Formula & Space group & Case & Theory & Remark & Result & measured \\
\hline
Ga4Se3S & P3m1 & - & PBE+D3(BJ) & - & a 3.737 Å; c lattice constant 15.85 Å; ρ$_{calc}$ 4.745 g cm⁻³; mean nearest-neighbor separation 2.445 Å & - \\
CN$_{4}$Nb$_{3}$V$_{2}$ & R$\bar{3}$m & - & LDA & - & volume 10 Å³ per atom & - \\
S$_{3}$W & Pm$\bar{3}$m & ε$_{biax}$ = +2.4% in the (111) plane, all other strains zero & r2SCAN & without LO-TO splitting & highest phonon wavenumber at q = 0 (without LO–TO splitting) 312 cm^-1 & - \\
TaWSe4 & P-6m2 & -1% uniaxial strain along [11-20] & LDA & - & near-Fermi-level density of states (DOS, window half-width ≈ 0.2 eV) 0.439 states/eV per atom & - \\
F$_{7}$FeLi$_{4}$ & F$\bar{4}$3m & - & SevenNet-0 (machine-learned potential) & - & modulus of rigidity (Hill average) 13.53 GPa; Hill Young's modulus E$_{H}$ 37.04 GPa; C$_{11}$ 55.90 GPa; C$_{12}$ 42.66 GPa; C$_{44}$ 21.75 GPa; ν (Hill average) 0.369 & - \\
ordered Hg$_{0.5}$Zn$_{0.5}$Te & P$\bar{4}$m2 & [110] axis strained by -2.25%, remaining dimensions unchanged & PBE+D4 & - & elastic strain energy 2.920 meV/atom; tension-positive uniaxial stress -1.329 GPa & - \\
As$_{2}$Se$_{5}$ & Fdd2 & - & rev-vdW-DF2 & doubtful: it relaxed to a cell whose proportions differ from the given one's by over 8% & frequency of the lowest Γ-point optical mode (negative values denote imaginary frequencies) 13.68 cm^-1 & - \\
O$_{2}$Ti & Pnma & +1% (010) biaxial strain & PET-OMAD-S (machine-learned potential) & - & elastic strain energy 2.421 meV/atom; mean biaxial stress (tension positive) 2.070 GPa & - \\
O$_{6}$Os$_{2}$Rb β-pyrochlore & - & - & PBE & - & heat of formation -1.3 eV/atom & - \\
AsGa & P6$_{3}$mc & keeping the GaP lattice & PBEsol & - & mean nearest-neighbor separation 2.353 Å; mean distance between the arsenic site and the 4 closest atoms 2.355 Å & - \\
LaO$_{3}$Sc & P2$_{1}$/m & - & PBEsol & - & ρ$_{calc}$ 4.942 g cm⁻³; mean nearest-neighbor separation 2.086 Å; a 6.110 Å; unit-cell parameter b 3.986 Å; c lattice constant 6.661 Å; cell angle beta (conventional cell) 106.1 deg & LaO3Sc (perovskite, Pnma): density = 5.786 g/cm³ (from unit-cell volume) \\
Ag2In & P63/mmc & - & PBEsol & - & volume 18 Å³ per atom & - \\